When tetragonal LiAgRe$_{2}$O$_{8}$ (#82) is calculated with r²SCAN, the calculated minimum vertical gap between the valence and conduction bands is 2.71 eV.

When triclinic Ag$_{15}$InAl$_{16}$Te$_{8}$S$_{24}$ (#1) is calculated with r2SCANh, the formation energy per atom is -0.78 eV/atom.

When monoclinic LaBO$_{3}$ (#15) is calculated with r2SCAN+U, at the ground state's structure, the predicted Ce³⁺ 5d level position below the host CBM is 0.50 eV.

We ran HSE06 on GdZr7O15F (P1) and found that its calculated E$_{g}$ is 5.33 eV.

We ran r2SCAN+rVV10 on Cu2Zn3Br8 (P-4) and found that its formation energy per atom is -0.75 eV/atom.

When the (0001) surface of Ba2P (P63/mmc) is calculated with r2SCAN+rVV10, the surface formation energy is 0.31 J m-2.

We ran r2SCAN, harmonic on hexagonal Ti$_{3}$N$_{4}$ (#176) and found that its r2SCAN frequency of the lowest optical mode at Γ (negative values denote imaginary frequencies) is -102 cm-1, its highest Γ-point phonon frequency without LO-TO splitting (r2SCAN) is 838 cm-1, its lowest cell-doubling phonon frequency (r2SCAN, negative if imaginary) is -39 cm-1, its most negative vibrational frequency with the r2SCAN meta-GGA (0 if all frequencies are real) is -102 cm-1 and its phonon cutoff frequency from r2SCAN is 868 cm-1.

When tetragonal Ac$_{3}$Cu$_{4}$Si$_{4}$ (#139) is calculated with r²SCAN, the calculated density is 7.63 g cm⁻³, the cohesive energy (E$_{coh}$) is 4.57 eV/atom and the electronic DOS g(E$_{F}$) is 0.174 per eV per atom.